Simulation summary

| crystal | case | functional | remark | quadrupole coupling C_Q of ¹⁷O [MHz] |
|---|---|---|---|---|
| a-InGaZnO4 cooled at a rate of 270 × 10¹² K/s | O atom (bonded to 2 In and 2 Zn; 3.23 Å from the defect) at an O vacancy (charge 0; the missing O was bonded to 1 Ga and 2 Zn; nearest metals Ga at 1.5 Å, Zn at 1.7 Å, Zn at 1.9 Å, Ga at 2.7 Å and Ga at 2.7 Å) | LAK on r2SCAN geometries | such values missed their lab check; a learned potential made the glass; includes a lasting rearrangement of the glass | 2.81 |